The (010) surface of HfZrW2C4 (C2/m) (4.7 Å film) was studied in r2SCAN meta-GGA, where its surface energy γ equals 3.13 J/m^2. Within optB88-vdW, the CaSn₂S₃(110) surface (I4/mmm) (8.6 Å slab) is found to have a surface energy γ of 0.51 J/m^2. Within mBEEF, the C11b Ti₂Pd(101) surface (8.8 Å slab) (remark: doubtful: it includes the strain energy of another functional's geometry) is found to have a surface energy γ of 2.11 J/m^2. the CaZn₃Ge₂(100) surface (C2/m) (7.2 Å slab) was studied in DFT-LDA (remark: doubtful: it includes the strain energy of another functional's geometry), where its surface energy γ equals 0.85 J/m^2. Within vdW-DF2, the Y₃CuGa₂Al₃(101̄0) surface (P6̄2m) (6.0 Å slab) (remark: doubtful: it includes the strain energy of another functional's geometry) is found to have a surface energy γ of 1.02 J/m^2. the LuSn₂(001) surface (Cmcm) (10.6 Å slab) was studied in HSE12 (remark: doubtful: it includes the strain energy of another functional's geometry), where its surface energy γ equals 1.00 J/m^2. the Co₅Cu₂(100) surface (Immm) (6.2 Å slab) was studied in DFT (PBEsol), where its surface energy γ equals 2.61 J/m^2. Within optB86b-vdW, the Au₄Al(010) surface (Cmmm) (19.5 Å slab) (remark: doubtful: it includes the strain energy of another functional's geometry) is found to have a surface energy γ of 1.18 J/m^2. Within BEEF-vdW, the Cu₂Sn₃(0001) surface (P6₃/mmc) (18.8 Å slab) is found to have a surface energy γ of 0.55 J/m^2. Within optB88-vdW, the ordered Zr₂.₅Ti₀.₅Zn₂(110) surface (P4/mmm) (6.9 Å slab) (remark: doubtful: it includes the strain energy of another functional's geometry) is found to have a surface energy γ of 1.72 J/m^2. the MnP-type PtGe(110) surface (9.4 Å slab) was studied in r²SCAN+SOC (remark: doubtful: it includes the strain energy of another functional's geometry), where its surface energy γ equals 1.32 J/m^2. Within DFT (PBEsol), the B2 TiRu(110) surface (6.5 Å slab) is found to have a surface energy γ of 2.84 J/m^2.